DFT results

formula & symmetry & system & method & remark & formation energy per atom [eV per atom] \\
\hline
IrRu3Hf4 & I4/mmm & - & PET-OMAD-S (machine-learned potential) & - & -0.80 \\
CuRbCs4Sb2 & R-3m & - & DFT-LDA & doubtful: it includes the strain energy of another functional's geometry & -0.36 \\
AgAu2Y3CdMg2 & Amm2 & - & DFT-LDA & doubtful: it includes the strain energy of another functional's geometry & -0.61 \\
Zr3RuLiZn & I4/mmm & - & HSE06 hybrid DFT & - & -0.28 \\
AgSbS & Pnma & - & DFT (PBEsol) & - & -0.07 \\
BeAg2GeS4 & I-4 & - & HSE06 hybrid DFT & - & -0.54 \\
SnSTe & P21/c & - & MS0 & doubtful: it includes the strain energy of another functional's geometry & -0.19 \\
BiAg2Ca4SbS8 & C2/m & - & PET-OMAD-S (machine-learned potential) & - & -1.16 \\
AlGa3P3Sb & R3m & - & DFT (PBEsol) & - & -0.32 \\
AlHf4P & P4/mcc & - & DFT (PBEsol) & - & -0.69 \\
Zr2Hf & P6/mmm & - & BLYP & doubtful: it includes the strain energy of another functional's geometry & -0.01 \\
MoAsP & P1 & - & DFT-LDA & doubtful: it includes the strain energy of another functional's geometry & -0.43 \\
ordered Rb0.5Na2.5As & Immm & - & r2SCAN meta-GGA & - & -0.50 \\
Zr3SiC & Cmcm & - & BEEF-vdW & - & -0.83 \\
Zn3CdMgTe5 & Cm & - & r2SCAN+rVV10+SOC & doubtful: it includes the strain energy of another functional's geometry & -0.60 \\
ZrHfS2Te2 & C2/m & - & optB88-vdW & doubtful: it includes the strain energy of another functional's geometry & -1.36 \\
Ru2WTa3 & P4/mmm & - & r2SCAN+SOC & doubtful: it includes the strain energy of another functional's geometry & -0.34 \\
CdZn3S2Se2 & Cm & - & PET-OMat-S (machine-learned potential) & - & -0.72 \\
ZrSc2N3 & P-3m1 & - & PET-OMat-S (machine-learned potential) & - & -1.96 \\
SnAuPd4 & C2/m & - & r2SCAN+D3(BJ)+SOC & - & -0.36 \\
Nb4TaHfN6 & P-6m2 & - & rMS-RPBEl & doubtful: it includes the strain energy of another functional's geometry & -1.07 \\
NiCoTi2 & Amm2 & - & r2SCAN+rVV10 & - & -0.34 \\
ordered Al1.5Ga0.5S3 & Cm & - & vdW-DF2 & - & -1.20 \\
Li2KAs & R-3m & - & rev-vdW-DF2 & doubtful: it includes the strain energy of another functional's geometry & -0.61 \\
PtSnS3Se & Cm & ultrathin sheet, layer number N = 1 & SevenNet-0+D3(BJ) (machine-learned potential) & - & -0.35 \\
NiRuLaAs2 & P4/nmm & - & BEEF-vdW & doubtful: it includes the strain energy of another functional's geometry & -0.81 \\
Al3V2 & P4/m & - & r2SCAN+rVV10 & - & -0.26 \\
Au6MgCu7 & Amm2 & - & r2SCAN meta-GGA & - & -0.07 \\
SnSr3Ge2F18 & R32 & - & DFT (PBEsol) & - & -3.08 \\
NiBeMg5O8 & Immm & - & HSE06 hybrid DFT & - & -2.31 \\
ZnSr4 & I4/m & - & r2SCAN meta-GGA & - & -0.05 \\
Zn9Sc2Ca & C2/m & - & DFT (PBEsol) & - & -0.31 \\